DFT results

- V₃Se (space group Pm3̄n): PET-OMat-S (machine-learned potential) (remark: without LO-TO splitting) highest Γ-point phonon frequency 286 1/cm
- BaCa₃MgTe₅ (space group Cm): r2SCAN (remark: without LO-TO splitting) highest Γ-point phonon frequency 205 1/cm